Calculated properties

When removal of one neutral fluorine atom from SnF(NH₂)₂⁺ in vacuum to leave Sn(NH₂)₂⁺ is calculated with ωB97M-V//ωB97X-D3(BJ) (remark: not checked against measurements), the dissociation energy at 0 K is 4.06 eV.
When bond cleavage in isolated TiCl₃(OSiH₃)⁻ giving TiCl₃ + SiH₃O⁻ is calculated with ωB97M-V//ωB97X-D3(BJ) (remark: not checked against measurements; unsure, as CCSD(T) disagrees), the dissociation energy at 0 K is 4.00 eV.
When the gas-phase dissociation TiCl2(NEtMe)⁺ (rearranged) → TiCl(NEtMe) + Cl⁺ is calculated with ωB97M-V//ωB97X-D3(BJ) (remark: not checked against measurements), the dissociation energy at 0 K is 10.28 eV.
When the gas-phase dissociation Cu(acac)(CO)⁻ → Cu(CO) + acac⁻ (acac: acetylacetonato) is calculated with ωB97M-V//ωB97X-D3(BJ) (remark: not checked against measurements; the ion is at best metastable), the dissociation energy at 0 K is 1.73 eV.
When the CHI + Cl⁺ dissociation channel of isolated CHClI⁺ is calculated with ωB97M-V//ωB97X-D3(BJ) (remark: not checked against measurements; a ground state's spin is unsure), the dissociation energy at 0 K is 8.73 eV.
We ran ωB97M-V//ωB97X-D3(BJ) on the InF₂(CO) + F⁺ dissociation channel of the isolated, rearranged InF₃(CO)⁺ ion (remark: not checked against measurements) and found that its dissociation energy at 0 K is 10.33 eV.
When the gas-phase dissociation In(SiH3)2⁺ → In(SiH3) + SiH3⁺ is calculated with ωB97M-V//ωB97X-D3(BJ) (remark: not checked against measurements), the dissociation energy at 0 K is 3.26 eV.
We ran ωB97M-V//ωB97X-D3(BJ) on the gas-phase dissociation HfF(OH)3⁺ → Hf(OH)3⁺ + F (remark: not checked against measurements) and found that its dissociation energy at 0 K is 2.38 eV.
When removal of one neutral bromine atom from GaClBr⁺ in vacuum to leave GaCl⁺ is calculated with ωB97M-V//ωB97X-D3(BJ) (remark: not checked against measurements), the dissociation energy at 0 K is 3.32 eV.
When the CF₃CF₂CH₂ + H⁺ dissociation channel of isolated CF₃CF₂CH₃⁺ (parent molecule: 1,1,1,2,2-pentafluoropropane) is calculated with ωB97M-V//ωB97X-D3(BJ) (remark: not checked against measurements), the dissociation energy at 0 K is 6.52 eV.
We ran ωB97M-V//ωB97X-D3(BJ) on the gas-phase dissociation ZnEtPh⁺ → ZnEt⁺ + Ph (remark: not checked against measurements) and found that its dissociation energy at 0 K is 2.05 eV.
We ran ωB97M-V//ωB97X-D3(BJ) on the SeOCl + O⁺ dissociation channel of the isolated, rearranged SeO₂Cl⁺ ion (remark: not checked against measurements) and found that its dissociation energy at 0 K is 6.50 eV.
When the gas-phase dissociation Mo(NH2)4⁻ → Mo(NH2)3⁻ + NH2 is calculated with ωB97M-V//ωB97X-D3(BJ) (remark: not checked against measurements; a ground state's spin is unsure), the dissociation energy at 0 K is 2.85 eV.
When the gas-phase dissociation InMe2Et⁺ → InMeEt + CH3⁺ is calculated with ωB97M-V//ωB97X-D3(BJ) (remark: not checked against measurements), the dissociation energy at 0 K is 4.85 eV.
We ran ωB97M-V//ωB97X-D3(BJ) on the reaction TiCl₃(NH₃)⁺(g) → TiCl₃⁺(g) + NH₃(g) (remark: not checked against measurements; unsure, as CCSD(T) disagrees) and found that its dissociation energy at 0 K is 2.85 eV.
When the reaction Co(CO)(NO)(PH₃)⁺(g) → Co(NO)(PH₃)⁺(g) + CO(g) is calculated with ωB97M-V//ωB97X-D3(BJ) (remark: not checked against measurements; unsure, as CCSD(T) disagrees; spin-contaminated; a ground state's spin is unsure), the dissociation energy at 0 K is 0.98 eV.
We ran ωB97M-V//ωB97X-D3(BJ) on the gas-phase dissociation Hguan⁺ → (CH3)2NC(NH)NCH(CH3)2 + iPr⁺ (parent molecule: N,N'-diisopropyl-N'',N''-dimethylguanidine) (remark: not checked against measurements) and found that its dissociation energy at 0 K is 3.43 eV.
We ran ωB97M-V//ωB97X-D3(BJ) on the gas-phase dissociation In(vinyl)2⁺ → In(vinyl)⁺ + C2H3 (remark: not checked against measurements) and found that its dissociation energy at 0 K is 2.99 eV.
When the gas-phase dissociation GeCl3(NiPr2)⁻ → GeCl3 + NiPr2⁻ is calculated with ωB97M-V//ωB97X-D3(BJ) (remark: not checked against measurements), the dissociation energy at 0 K is 3.64 eV.
When the HOCO₂ + H⁺ dissociation channel of isolated CO(OH)₂⁺ (parent molecule: carbonic acid) is calculated with ωB97M-V//ωB97X-D3(BJ) (remark: not checked against measurements), the dissociation energy at 0 K is 7.07 eV.
When the gas-phase dissociation NiF(acac)⁺ → NiF + acac⁺ (rearranged) (acac: acetylacetonato) is calculated with ωB97M-V//ωB97X-D3(BJ) (remark: not checked against measurements; a ground state's spin is unsure; spin-contaminated), the dissociation energy at 0 K is 3.68 eV.
We ran ωB97M-V//ωB97X-D3(BJ) on the gas-phase dissociation GaMe3(NHMe2)⁺ → GaMe3 + HNMe2⁺ (remark: not checked against measurements) and found that its dissociation energy at 0 K is 1.36 eV.
When the gas-phase dissociation Al(O)Me⁺ → AlMe + O⁺ is calculated with ωB97M-V//ωB97X-D3(BJ) (remark: not checked against measurements), the dissociation energy at 0 K is 9.76 eV.
We ran ωB97M-V//ωB97X-D3(BJ) on removal of one neutral SH fragment from the free Y(SH)₃⁻ ion to leave Y(SH)₂⁻ (remark: not checked against measurements) and found that its dissociation energy at 0 K is 3.85 eV.
When removal of one neutral AsH₃ fragment from the free GaCl₂(AsH₃)⁻ ion to leave GaCl₂⁻ is calculated with ωB97M-V//ωB97X-D3(BJ) (remark: not checked against measurements), the dissociation energy at 0 K is 0.16 eV.
When the gas-phase dissociation HfCl(OMe)2⁺ → Hf(OMe)2 + Cl⁺ is calculated with ωB97M-V//ωB97X-D3(BJ) (remark: not checked against measurements), the dissociation energy at 0 K is 11.50 eV.
We ran ωB97M-V//ωB97X-D3(BJ) on the gas-phase dissociation [(CuF)2]⁺ → CuF⁺ + CuF (remark: not checked against measurements; unsure, as CCSD(T) disagrees) and found that its dissociation energy at 0 K is 3.79 eV.
We ran ωB97M-V//ωB97X-D3(BJ) on anion dissociation (ReO₂⁻ → ReO + O⁻, gas phase) (remark: not checked against measurements; a ground state's spin is unsure; lacks the spin-orbit correction) and found that its dissociation energy at 0 K is 7.72 eV.
When the gas-phase dissociation FeCl(CO)⁺ → Fe(CO)⁺ + Cl is calculated with ωB97M-V//ωB97X-D3(BJ) (remark: not checked against measurements), the dissociation energy at 0 K is 3.27 eV.
We ran ωB97M-V//ωB97X-D3(BJ) on removal of one neutral hydrogen atom from HONO⁺ in vacuum to leave NO₂⁺ (parent molecule: nitrous acid) (remark: not checked against measurements) and found that its dissociation energy at 0 K is 2.18 eV.
We ran ωB97M-V//ωB97X-D3(BJ) on anion dissociation (SOI₂⁻ → SOI + I⁻, gas phase) (remark: not checked against measurements) and found that its dissociation energy at 0 K is 0.82 eV.
We ran ωB97M-V//ωB97X-D3(BJ) on the dissociation of Si(OH)₃⁺ into Si(OH)₂ and OH⁺ in the gas phase (remark: not checked against measurements) and found that its dissociation energy at 0 K is 9.60 eV.